Q: What does revTPSS give for monoclinic NiPtIr2Si4 in Pm?
A: The density of states within about 0.2 eV of the Fermi level is 0.180 states/eV per atom.

Task: estimate the PBEsol result for hexagonal Zr3P2S3 in P-62m (uniaxial [0001] strain of -0.5%).
Answer: density of states within about 0.2 eV of the Fermi level 0.201 states/eV per atom, energy relative to the unstrained cell 0.269 meV/atom and uniaxial stress, positive in tension -0.683 GPa

Q: What does r2SCAN give for ZrSnS4 in Cmmm (on the lattice of VSnS4)?
A: The density of states within about 0.2 eV of the Fermi level is 0.059 states/eV per atom.

Q: What does PBE give for cubic In2O in Pn-3m?
A: The density of states within about 0.2 eV of the Fermi level is 0.552 states/eV per atom.

Q: What does PBEsol give for monoclinic Al3Ru3Ni in Cm (with the lattice vectors of NiCu3Al3)?
A: The density of states within about 0.2 eV of the Fermi level is 0.683 states/eV per atom.

Q: What does PBE give for delta-NbN (at 7.5 gigapascals) (remark: doubtful)?
A: The density of states within about 0.2 eV of the Fermi level is 0.441 states/eV per atom.

Task: estimate the PBE result for PdAuAgBi in R-3m (at 5 GPa).
Answer: density of states within about 0.2 eV of the Fermi level 0.298 states/eV per atom

Q: What does rev-vdW-DF2 give for trigonal TaSbI in P3m1?
A: The density of states within about 0.2 eV of the Fermi level is 0.768 states/eV per atom and the mean Fermi velocity is 3.717 10⁵ m/s.

Q: What does PBEsol give for tetragonal Cu2Au in I4/mmm?
A: The density of states within about 0.2 eV of the Fermi level is 0.301 states/eV per atom and the mean Fermi velocity is 10.30 10⁵ m/s.

Task: estimate the LDA result for MoReS4 in P-6m2 (at 1.5 GPa).
Answer: density of states within about 0.2 eV of the Fermi level 0.522 states/eV per atom

Q: What does LDA give for cubic AlMn6Si in Pm-3?
A: The density of states within about 0.2 eV of the Fermi level is 1.496 states/eV per atom, the spin polarisation near the Fermi level is 23.35 % and the largest spin moment on one atom is 0.337 μB.

Task: estimate the PBEsol result for WTi3Si2Ge2 in Pm (-2.4% biaxial strain in the (001) plane) (remark: doubtful: the average over energy may be far from the value at the Fermi level itself, and can even change the other way).
Answer: density of states within about 0.2 eV of the Fermi level 0.475 states/eV per atom